First-principles data

[r2SCAN] Sn diffusion along the symmetric tilt grain boundary of hcp Ru with boundary plane (10-11) and tilt axis [1-210] (remark: this method missed its lab check): segregation energy relative to the most stable site in bulk Ru (negative = favourable) = -0.23 eV